{"formula": "In3GaAs3Sb", "sg": "Pmm2, orthorhombic", "case": "neutral missing Sb atom, relative to the pure elements, supercell of 32 atoms", "xc": "SevenNet-0 (machine-learned potential)", "defect formation energy [eV]": 1.17}
{"formula": "WCr (001) surface", "sg": "P4/nmm, tetragonal", "case": "12.0 Å slab", "xc": "r2SCAN+rVV10", "remark": "doubtful: it includes the strain energy of another functional's geometry", "surface energy σ [J m⁻²]": 4.47}
{"formula": "CdHgZnS3", "sg": "Pmm2", "case": "neutral Zn-on-S antisite (next to 1 Cd, 2 Hg and 1 Zn), 24-atom cell, from the pure elements", "xc": "PET-OMAD-S (machine-learned potential)", "defect formation energy [eV]": 3.13}
{"formula": "IrRh3", "sg": "I4/mmm, tetragonal", "case": "Au-on-Rh substitution (site 1 of 2), 1/24 substitution", "xc": "HSE06", "DOS near E_F (about ±0.4 eV) [states/eV per atom]": 0.829}
{"formula": "La2Cu6P3", "sg": "P-62m, hexagonal", "xc": "r2SCAN+SOC", "theoretical band-gap energy [eV]": 0.00}
{"formula": "PoHgSe2", "sg": "C2/m, monoclinic", "case": "two-dimensional (2D) nanosheet, 2-layer stack", "xc": "HSEsol", "theoretical band-gap energy [eV]": 1.23}
{"formula": "Hf8Si", "sg": "I4/mmm, tetragonal", "xc": "PET-OMat-S (machine-learned potential)", "remark": "without LO-TO splitting", "highest optical phonon frequency at Γ [cm-1]": 220}
{"formula": "Nb3Se2", "sg": "I4/mmm, tetragonal", "xc": "rVV10", "DOS near E_F (about ±0.2 eV) [states/eV per atom]": 0.454}
{"formula": "TiTa2Si2", "sg": "P4/mbm, tetragonal", "case": "Ge-on-Si substitution, 1/12 substitution", "xc": "vdW-DF-cx", "remark": "doubtful: it includes the strain energy of another functional's geometry", "substitution energy [eV]": 0.73}
{"formula": "Al5As3Sb2", "sg": "Cm, monoclinic", "case": "Bi-on-Sb substitution (site 1 of 2), 1/6 substitution", "xc": "HSE06", "theoretical maximum bandgap in the neighbourhood of the Fermi energy [eV]": 1.571, "theoretical occupied-unoccupied gap [eV]": 1.571}
{"formula": "ScTiSi", "sg": "P4/nmm", "case": "(001) surface, 7.2 Å film", "xc": "optPBE-vdW", "surface energy σ [J m⁻²]": 1.12}
{"formula": "K2H2MnOF5", "sg": "P21/m", "case": "neutral Mn interstitial, 44-atom cell", "xc": "HSE06", "remark": "not the ground state; doubtful: the result may owe much to the strain of another method's geometry", "theoretical maximum bandgap in the neighbourhood of the Fermi energy [eV]": 2.204, "theoretical occupied-unoccupied gap [eV]": 0.272}
{"formula": "Ga4As3Sb", "sg": "Cm, monoclinic", "xc": "r²SCAN", "unit-cell parameter a [angstrom]": 7.088, "lattice parameter b [angstrom]": 4.092, "c lattice constant [angstrom]": 26.88}
{"formula": "AgNCO", "sg": "P2_1/m, monoclinic", "case": "B-on-N substitution, 1/12 substitution", "xc": "RS-DDH", "theoretical maximum bandgap in the neighbourhood of the Fermi energy [eV]": 2.688, "theoretical occupied-unoccupied gap [eV]": 2.238}
{"formula": "Ta3Ti2VC6", "sg": "P-1, triclinic", "case": "Mo-on-Ta substitution (site 2 of 2), 1/6 substitution", "xc": "r2SCAN+SOC", "DOS near E_F (about ±0.4 eV) [states/eV per atom]": 0.350}
{"formula": "InTe", "sg": "Fm-3m, cubic", "case": "Pb-on-In substitution, 1/16 substitution", "xc": "MS-B86bl", "remark": "doubtful: it includes the strain energy of another functional's geometry", "substitution energy [eV]": 0.00}